{"formula": "dissociation of adsorbed SiHCl3 into adsorbed SiHCl2 and Cl on Mo-covered, Si-terminated tetragonal MoSi2(112) (19.4 Mo nm⁻²)", "case": "1.24 nm² surface supercell", "xc": "rev-vdW-DF2", "remark": "this method missed its lab check on clean surfaces' barriers; no saddle was found on the path; further bonds break past the saddle", "maximum energy along the proposed reaction path, relative to the gas-phase reactant [eV]": -0.89}
{"formula": "reaction Ru(cod)(CO)3* → Ru(cod)(CO)2* + CO* on Ru(0001) precovered with 1.3 cod per nm²", "case": "1.59 nm² cell, cod: 1,5-cyclooctadiene", "xc": "optB88-vdW//rev-vdW-DF2", "remark": "the same calculation in rev-vdW-DF2 missed its lab check on clean surfaces' barriers; no saddle, as the path falls straight to the products; the top lies below the separated reactants or products", "maximum energy along the proposed reaction path, relative to the gas-phase reactant [eV]": -4.07}
{"formula": "splitting of surface-bound Al(CH3)2Cl into surface-bound Al(CH3)2 and Cl on the Al/Ni-terminated (110) face of NiAl already carrying 3.2 PF3 adsorbates per square nanometer", "case": "0.94 nm² surface supercell", "xc": "optB88-vdW//rev-vdW-DF2", "remark": "the same calculation in rev-vdW-DF2 missed its lab check on clean surfaces' barriers; no saddle was found on the path", "maximum energy along the proposed reaction path, relative to the gas-phase reactant [eV]": -0.76, "difference in the proposed energy profile's maximum, precovered minus clean surface, with the gas phase as energy zero [eV]": 0.19}
{"formula": "reaction Rh(MeCp)(chd)* → Rh(chd)* + (MeCp)* on Rh(211) precovered with 1.7 (MeCp) per nm²", "case": "1.78 nm² cell, chd: 1,3-cyclohexadiene", "xc": "optB88-vdW//rev-vdW-DF2", "remark": "the same calculation in rev-vdW-DF2 missed its lab check on clean surfaces' barriers; the layer has a lower arrangement that the search missed; the barrier may be far too high, as the top wasn't joined to the reactant; no saddle, as the path falls straight to the products", "maximum energy along the proposed reaction path, relative to the gas-phase reactant [eV]": -2.24}
{"formula": "the reaction Ir(C2H4)2(acac)* → Ir(CH3C(O)CC(CH3)O)(C2H4)2* + H* on Ir(111) precovered with 5.0 C2H5 per nm²", "case": "1.61 nm² cell, acac: acetylacetonate", "xc": "rev-vdW-DF2", "remark": "this method missed its lab check on clean surfaces' barriers; the barrier may be far too high, as the top wasn't joined to the reactant; any barrier to entering the layer is left out; no saddle, as the path falls straight to the products", "maximum energy along the proposed reaction path, relative to the gas-phase reactant [eV]": 1.69}
{"formula": "NiSi(010) surface step SiClI3(ad) → SiClI2(ad) + I(ad) (Ni/Si-terminated, cell edges b < a < c)", "xc": "RPBE//rev-vdW-DF2", "remark": "it probably has a faster way to split; no saddle, as the path falls straight to the products; a reactant or product has no intact minimum", "maximum energy along the proposed reaction path, relative to the gas-phase reactant [eV]": 0.18}
{"formula": "WO2(ads) → WO(ads) + O(ads) on tetragonal WSi2(112) (Si termination, O precoverage 12.1 nm⁻²)", "case": "1.24 nm² surface supercell", "xc": "rev-vdW-DF2", "remark": "this method missed its lab check on clean surfaces' barriers; the surface itself rearranges; the layer rearranges into a higher form than its reference, and a lower one may exist; may include a further rebuilding of the surface; any barrier to entering the layer is left out; no saddle, and the path may rise further", "maximum energy along the proposed reaction path, relative to the gas-phase reactant [eV]": -2.82}
{"formula": "loss of one O atom from adsorbed HCOOH to the Mo(110) surface, leaving CHOH* and O*, at a CO precoverage of 7.1 per nm²", "case": "1.12 nm² surface supercell", "xc": "r²SCAN+rVV10//rev-vdW-DF2", "remark": "the same calculation in rev-vdW-DF2 missed its lab check on clean surfaces' barriers; the barrier may be far too high, as the top wasn't joined to the reactant; any barrier to entering the layer is left out; no saddle, as the path falls straight to the products", "maximum energy along the proposed reaction path, relative to the gas-phase reactant [eV]": -1.27}